crystal & space group & case & theory & remark & result \\
\hline
PdIn$_{5}$ & P4/mmm & under uniaxial strain of -1.5% in the [110] direction & DFT-r2SCAN & - & average strain perpendicular to the loading direction 0.564 % \\
Mg$_{3}$YLu$_{2}$Ir$_{2}$Au & Amm2 & - & PET-OMat-S (machine-learned potential) & - & mean atomic volume 21 Å³/atom \\
TiRhP & Pnma & - & OFR2 & doubtful: it includes the strain energy of another functional's geometry & enthalpy of formation -1.2 eV/atom \\
Cu$_{2}$Mo$_{2}$O$_{7}$ & P$\bar{1}$ & - & DFT-PBEsol & - & hole effective mass (harmonic mean over directions) 1.913 mₑ; G$_{H}$ 18.66 GPa; polycrystalline Young's modulus (Hill) 50.79 GPa; Poisson's ratio (Hill) 0.361; polycrystalline P-wave velocity 3.997 km s⁻¹ \\